r2SCAN ΔSCF gives Pt replacing Sn (PtSn) in cassiterite (tin(IV) oxide) (charge 0, atom: Sn with 6 O at 2.05 to 2.07 Å, 3.2 Å from the defect) (remark: such values missed their lab check, which had only other elements) a core-level Sn 3d binding-energy shift (relative to the perfect crystal) of -0.09 eV, an initial-state part of the Sn 3d shift (relative to the perfect crystal) of -0.05 eV and a final-state (screening) part of the Sn 3d shift (relative to the perfect crystal) of -0.04 eV.
r2SCAN ΔSCF predicts that Sn on Si's site next to interstitial Si in diamond cubic Si (Fd-3m) (charge +2, atom: Sn with 5 Si at 2.52 to 2.84 Å, part of the defect) (remark: such values missed their lab check, which had only other elements; one k-point can split like atoms by about 0.3 eV) has a core-level Sn 3d binding-energy shift (relative to Sn on Si's site at charge 0) of 0.87 eV, an initial-state part of the Sn 3d shift (relative to Sn on Si's site at charge 0) of 0.95 eV and a final-state (screening) part of the Sn 3d shift (relative to Sn on Si's site at charge 0) of -0.08 eV.
PBEsol ΔSCF on r2SCAN geometries gives an O vacancy (VO) in alpha-tin(II) oxide (charge +2, atom: Sn with 3 O at 2.12 to 2.18 Å, 2.4 Å from the defect) (remark: such values missed their lab check, which had only other elements; less sure, as charge may have moved towards the hole) a core-level Sn 3d binding-energy shift (relative to the perfect crystal) of 0.36 eV.
HSE06 ΔSCF on r2SCAN geometries gives an O–Sn defect pair (ON–SnGa) in wurtzite gallium mononitride (charge 0, atom: Sn with 3 N at 2.14 Å and 1 O at 2.70 Å, part of the defect) (remark: such values missed their lab check, which had only other elements) a core-level Sn 3d binding-energy shift (relative to Sn on Ga's site at charge +1) of -1.74 eV.
PBEsol ΔSCF on r2SCAN geometries predicts that Sn on Hf's site next to interstitial F in monoclinic HfO2 (P21/c) (charge -1, atom: Sn with 7 O at 2.01 to 2.43 Å, part of the defect) (remark: such values missed their lab check, which had only other elements) has a core-level Sn 3d binding-energy shift (relative to Sn on Hf's site at charge 0) of -0.28 eV.
r2SCAN ΔSCF on HSE06 geometries predicts that a Sn atom (bonded to 5 O at 1.97 to 2.12 Å; 1.3 Å into the rutile SnO2 from the interface) in a stack of amorphous SiO2 on rutile SnO2(101) (remark: atoms' shifts narrowly missed their lab check; one small model of the interface) has a core-level Sn 3d binding-energy shift (relative to the mean line inside the rutile SnO2) of 0.86 eV.
PBEsol ΔSCF on r2SCAN geometries predicts that N on O's site next to Sn on Ga's site in beta-Ga2O3 (C2/m) (charge 0, on the O site with 4 Ga at 1.87 to 2.07 Å and the Ga site with 6 O at 1.94 to 2.07 Å, atom: Sn with 5 O at 2.04 to 2.14 Å and 1 N at 2.06 Å, part of the defect) (remark: such values missed their lab check, which had only other elements) has a core-level Sn 3d binding-energy shift (relative to Sn on Ga's site at charge +1) of -0.80 eV.
HSE06 ΔSCF on HSE06+D3(BJ) geometries gives a Sn atom (bonded to 4 O at 2.21 to 2.29 Å; 1.7 Å into the SnO from the interface) in a stack of a-Al2O3/SnO(001) (remark: atoms' shifts narrowly missed their lab check; one small model of the interface) a core-level Sn 3d binding-energy shift (relative to the mean line inside the SnO) of 0.11 eV.
r2SCAN ΔSCF predicts that a Sn–Zn defect pair (SnGa–ZnGa) in monoclinic InGaZnO4 (indium gallium zinc oxide) (P2/m, #10) (Ga and Zn ordered in rows, charge 0, atom: Sn with 5 O at 1.96 to 2.07 Å, part of the defect) (remark: such values missed their lab check, which had only other elements) has a core-level Sn 3d binding-energy shift (relative to Sn on Ga's site at charge +1) of -0.56 eV, an initial-state part of the Sn 3d shift (relative to Sn on Ga's site at charge +1) of -0.56 eV and a final-state (screening) part of the Sn 3d shift (relative to Sn on Ga's site at charge +1) of 0.00 eV.
HSE06 ΔSCF on r2SCAN geometries gives a S–Sn defect pair (SO–SnSi) in alpha-quartz silicon(IV) oxide (charge 0, atom: Sn with 3 O at 1.92 to 1.94 Å and 1 S at 2.31 Å, part of the defect) (remark: such values missed their lab check, which had only other elements) a core-level Sn 3d binding-energy shift (relative to Sn on Si's site at charge 0) of -0.34 eV.
HSE06 ΔSCF on r2SCAN geometries gives Sn replacing Zr (SnZr) in monoclinic zirconium(IV) oxide (charge -2, atom: Sn with 7 O at 2.14 to 2.60 Å, part of the defect) (remark: such values missed their lab check, which had only other elements) a core-level Sn 3d binding-energy shift (relative to Sn on Zr's site at charge 0) of -2.34 eV.
PBEsol ΔSCF on r2SCAN geometries predicts that Sn on Zn's site next to a vacancy of O in wurtzite ZnO (P63mc) (charge +2, atom: Sn with 3 O at 2.06 to 2.07 Å, part of the defect) (remark: such values missed their lab check, which had only other elements) has a core-level Sn 3d binding-energy shift (relative to Sn on Zn's site at charge +2) of -0.76 eV.